Computed values

Compound; Symmetry; Case; Method; Remark; Result
low quartz (SiO2); -; F-P pair (F_i–P_Si), charge +1, spin 1/2, about C1 symmetry, nucleus: O with 2 Si at 1.60 to 1.61 Å, 2.58 Å from the atom with the most spin; PBEsol on HSE06 geometries; HSE06, which gave the structure, may spread the hole too far; "¹⁷O A_iso -6.18 MHz; axial component of the ¹⁷O hyperfine tensor, (A∥ − A_iso)/2 -7.46 MHz; oxygen-17 quadrupole coupling constant (QCC) -4.84 MHz; ∫(ρ↑ − ρ↓) dV over the atom's Voronoi cell 0.045 electrons"
wurtzite Al0.75Sc0.25N doped with 8.33% B on the cation sites; -; (0001) growth plane, -3% biaxial strain, disorder represented by a single quasi-random Al32Sc12B4N48 supercell; PBEsol; the same calculation in r2SCAN+rVV10 missed its lab check; "electronic dielectric constant in the basal plane 5.35; ion-clamped dielectric constant parallel to c 5.57"
bare W(110) versus amorphous SiO2 with 4.1 OH per nm²; -; "initial uptake of (cyclopentadienyl)tris(dimethylamido)hafnium after the inhibitor 1,3-dimethylimidazol-2-ylidene (100 Pa; a full layer wherever it stays), precursor at 10 Pa"; transition-state theory on optB88-vdW//r²SCAN+rVV10 (no better than guessing on published processes); "r2SCAN+rVV10 missed its lab check on sticking probabilities; first steps on ideal surfaces, not a film's selectivity; one patch of a glass that a learned potential made; the slab has a lower form; this approach missed its lab check on selectivity; uptake on SiO2 may be too high; uptake on W(110) is rough"; "orders of magnitude by which uptake on W(110) is faster than on SiO2 at 150 °C -21.2; orders of magnitude by which uptake on W(110) is faster than on SiO2 at 250 °C -19.2; orders of magnitude by which uptake on W(110) is faster than on SiO2 at 350 °C -17.9"
gas-phase reaction SbH2(iPr) → SbH + C3H8; -; -; ωB97M-V//PBE0-D3(BJ); not checked against measurements; "298 K reaction enthalpy 61.3 kJ/mol; free energy change ΔG for the reaction at 298 K, 1 bar 22 kJ/mol; free energy change ΔG for the reaction at 500 K, 1 bar -4 kJ/mol; free energy change ΔG for the reaction at 700 K, 1 bar -30 kJ/mol"
bare rutile TiO2(110); -; ordered monolayer of the thiol C12H26S (R-SH → RS* + H*, R = dodecyl, H* on a surface anion), 5.23 molecules/nm², 2 per cell; r²SCAN+rVV10 on rev-vdW-DF2 geometries; "not checked against measurements; sensitive to the slab's thickness; not every molecule is bonded to the surface; protons moved, so the layer isn't quite the equation's product"; reaction energy per molecule relative to the uncoated surface and gas-phase molecules (negative = favorable) -1.62 eV
gaseous Mo(OH)2; -; name: dihydroxomolybdenum; ωB97X-D3(BJ); -; "Hirshfeld charge on Mo 0.50 e; net Hirshfeld charge per coordinated OH group -0.25 e; integrated spin density on the Mo atom (Hirshfeld partitioning) 3.78; spin population of each hydroxido ligand (Hirshfeld) 0.11"
sinoite (Si2N2O); -; H-vacancy pair (H_i–V_O), charge -1, atom: Si with 1 H at 1.55 Å, 3 N at 1.79 to 2.02 Å and 1 Si at 2.45 Å, 1.2 Å from the defect; HSE06 ΔSCF on r²SCAN geometries; "such values missed their lab check; the frozen core may make Si's shifts 10 to 20% too large"; Si 2p BE shift vs. pristine crystal -1.88 eV
RuAl; Pm-3m; C atoms randomly occupying interstitial sites, 6.1 defects per 100 lattice sites; PBEsol; -; DOS at E_F 0.56 states/(eV atom)
gas-phase reaction BiMe2(NH2) → BiMe2 + NH2; -; -; a collision-limit estimate on CCSD(T)//PBE0-D3(BJ); not checked against measurements; "log10 of the upper-bound first-order rate constant (s⁻¹) in the high-pressure limit at 200 °C -8.1; log10 of the upper-bound first-order rate constant (s⁻¹) in the high-pressure limit at 300 °C -3.7; log10 of the upper-bound first-order rate constant (s⁻¹) in the high-pressure limit at 400 °C -0.5"
an interstitial O2 molecule in amorphous InGaZnO4 (cooled at 270 K/ps); -; at a site beside a void where it rests at charge 0 as a triplet O2 molecule, with O bonded to no metal, and O bonded to no metal, Fermi level at the conduction band minimum, against O2 gas; r2SCAN; "a learned potential made the glass; not checked against measurements, and a related check on crystals missed; without dispersion; one site in one model"; "formation energy of the defect in the 0 charge state 0.45 eV; formation energy of the defect in the -1 charge state -0.29 eV; formation energy of the defect in the -2 charge state -0.48 eV"
O-site vacancy in amorphous quaternary In–Ga–Zn–O, In:Ga:Zn = 1:2:1; -; realization no. 7 of the 171-atom cell; HSE06 (relaxed in HSE06); "a learned potential made the glass; not checked against measurements"; long-range migration barrier from the lowest-energy site, charge state +2 1.87 eV
the gas-phase reaction AlH2(NH2) → AlH2 + NH2; -; -; ωB97M-V//PBE0-D3(BJ); not checked against measurements; "BDE_298 465.7 kJ/mol; free energy change ΔG for the reaction at 298 K, 1 bar 419 kJ/mol; free energy change ΔG for the reaction at 500 K, 1 bar 387 kJ/mol; free energy change ΔG for the reaction at 700 K, 1 bar 356 kJ/mol"
single P-for-Ru substitution in the uppermost atomic plane of Ru(0001); -; -; rev-vdW-DF2; -; "height h of P above the top atoms of the bare surface -0.14 Å; P offset from the lattice site 0.14 Å; r(P–nearest Ru) 2.50 Å; Bader effective charge of P -0.35 e; maximum relaxation distance of any host atom 0.06 Å"
reaction CF2ClI(g) → CF2Cl(g) + I(g); -; -; PBE0-D3(BJ)//ωB97X-D3(BJ); not checked against measurements; bond dissociation energy at 0 K 2.00 eV
OSG (SiCOH) with one methyl group per three Si atoms (modeled as Si30C10O55H30); -; reaction Si-O + H2 → Si-H + H-O of one molecule with one Si-O bond, unreacted host alone, at one 1.63 Å bond selected for a low saddle-point energy, between the attacked Si (bonded to 4 O) and the leaving O (bonded to 2 Si, bond angle 126°); r²SCAN+rVV10; the glass is a bond-switching model; "attacked-Si Bader charge 3.26 e; Bader charge of the leaving oxygen -1.63 e"
MnP-type RhSi(011) slab in which one Rh atom 0.5 Å below the Si-terminated surface is replaced by Sn; -; lattice constants ordered b < a < c, tin displaced from the site upon relaxation; BEEF-vdW on rescaled rev-vdW-DF2 geometries; "the same calculation in rev-vdW-DF2 missed its lab check on pure metals; reference state: a whole plane shifted sideways, so it may depend on the slab's size"; segregation energy relative to the equivalent site 3.3 Å below the surface (negative if this site is favored) -1.70 eV